{"formula": "Ge3Sb2Se2Te4", "sg": "Cm", "case": "neutral Se_Ge (site 2 of 3), 33-atom cell", "xc": "rVV10", "near-Fermi-level density of states (DOS, window half-width ≈ 0.4 eV) [states/eV per atom]": 0.330}
{"formula": "Nb6PdGa", "sg": "Pm-3", "case": "neutral C_i, 32-atom cell, from the pure elements", "xc": "MACE-MPA-0 (machine-learned potential)", "formation enthalpy [eV]": 0.99}
{"formula": "Fe5Pt4Pd", "sg": "P2/m", "case": "Al_Fe (next to 4 Fe, 2 Pd and 6 Pt), 1 in 20", "xc": "HISS", "remark": "doubtful: the cell isn't fully relaxed", "near-Fermi-level density of states (DOS, window half-width ≈ 0.4 eV) [states/eV per atom]": 0.170, "spin polarization near the Fermi level [%]": -18.73, "M_tot per cell [μB]": 71, "largest single-site spin moment (m_max) [μB]": 3.573}
{"formula": "Sc5CuS8", "sg": "F-43m", "case": "neutral Vac_Sc (6-fold site), 28-atom cell, from the pure elements", "xc": "LDA", "remark": "doubtful: it includes the strain energy of another functional's geometry", "formation enthalpy [eV]": 8.34}
{"formula": "ordered AlP0.125As0.375Sb0.5", "sg": "Pm", "case": "neutral Vac_Sb (site 4 of 4), 32-atom cell", "xc": "PBEsol+D3(BJ)", "remark": "doubtful", "M_tot per cell [μB]": 0.289, "largest single-site spin moment (m_max) [μB]": 0.053}
{"formula": "Hf5Si3", "sg": "P-31m", "case": "La substituting for Hf (15-fold site), 1 in 30", "xc": "PBEsol", "near-Fermi-level density of states (DOS, window half-width ≈ 0.4 eV) [states/eV per atom]": 0.498}
{"formula": "BeP2", "sg": "P21/c", "xc": "PET-OMAD-S (machine-learned potential)", "volume [Å³ per atom]": 16.0}
{"formula": "Co2Al5", "sg": "P63/mmc", "case": "As_Co (12-fold site), 1 in 8", "xc": "OFR2", "remark": "doubtful: it includes the strain energy of another functional's geometry", "substitution energy E_sub [eV]": 3.11}
{"formula": "Hf6O", "sg": "R-3", "case": "neutral Vac_O, 28-atom cell, O-rich", "xc": "PBEsol", "formation enthalpy [eV]": 5.99}
{"formula": "Cd4SSeTe2", "sg": "Pmmm", "xc": "r²SCAN", "near-Fermi-level density of states (DOS, window half-width ≈ 0.4 eV) [states/eV per atom]": 0.282}
{"formula": "TiMo3 (010)", "sg": "Cmmm", "case": "4.5 Å film", "xc": "LDA", "remark": "doubtful: it includes the strain energy of another functional's geometry", "E_surf [J m-2]": 2.98}
{"formula": "LuTlPo2", "sg": "R-3m", "xc": "PET-MAD-S 1.6 (machine-learned potential)", "wavenumber of the lowest-lying optical phonon at the Brillouin zone centre (negative if imaginary) [cm⁻¹]": 30.54}
{"formula": "NbMo2", "sg": "I4/mmm", "xc": "optPBE-vdW", "C13 [GPa]": 142.9, "C33 [GPa]": 389.2, "C44 [GPa]": 79.32, "Poisson's ratio (Voigt–Reuss–Hill average)": 0.316, "polycrystalline longitudinal sound velocity [km s⁻¹]": 6.113, "isotropic aggregate V_S [km s⁻¹]": 3.171}
{"formula": "ZrAuZn4", "sg": "P6/mmm", "xc": "r2SCAN+SOC", "near-Fermi-level density of states (DOS, window half-width ≈ 0.4 eV) [states/eV per atom]": 0.378}
{"formula": "Ag5Cu", "case": "(010)-oriented slab, about 8 Å thick ({11-20} on the underlying hexagonal axes)", "xc": "HSE06", "near-Fermi-level density of states (DOS, window half-width ≈ 0.2 eV) [states/eV per atom]": 0.234}
{"formula": "MgYNi2Ga2 (10-10)", "sg": "P-3m1", "case": "3.6 Å film", "xc": "r²SCAN", "work function [eV]": 4.37}